DFT results

We ran PBEsol on rescaled r²SCAN geometries on an extra O atom in amorphous WN (mean over cells, without zero-point energy) (remark: not checked against measurements; one hop may have a higher saddle; an unconverged hop may be higher; leaves out a cell with no converged saddle; for H in metallic glasses such barriers are mostly above the measured ones; a learned potential made the glass) and found that its activation barrier for diffusion is 2.43 eV.
We ran r²SCAN on an extra F atom in amorphous W4N (mean over cells, without zero-point energy) (remark: not checked against measurements; a most stable site has a host atom moved to another place, and a lower one may have been missed; an unconverged hop may be higher; the glass itself settled at a site, which makes this unsure; a cell of the glass isn't fully settled; the settled glass's own saddles weren't calculated, which makes the barrier unsure; for H in metallic glasses such barriers are mostly above the measured ones; a learned potential made the glass) and found that its activation barrier for diffusion is 2.49 eV.
We ran r²SCAN on an extra C atom in amorphous Ti47N33O20 (mean over cells, without zero-point energy) (remark: not checked against measurements; a site's energy may be too low, if the glass itself settled; a most stable site has a host atom moved to another place, and a lower one may have been missed; an unconverged hop may be higher; the chain of hops may not join up in DFT; for H in metallic glasses such barriers are mostly above the measured ones; a learned potential made the glass) and found that its activation barrier for diffusion is 4.69 eV.
We ran r²SCAN on an additional Ar atom in a-Ti37Al27C36 (in one cell, at the highest saddle of the easiest endless path, with nearby atoms Ti 2.30, C 2.48, Al 2.56, Ti 2.63 Å away, without zero-point energy) (remark: not checked against measurements; a site's energy may be too low, if the glass itself settled; a saddle's energy may be too low, if the glass itself settled; a most stable site has a host atom moved to another place, and a lower one may have been missed; an unconverged hop may be higher; for H in metallic glasses such barriers are mostly above the measured ones; a learned potential made the glass) and found that its activation barrier for diffusion is 3.32 eV.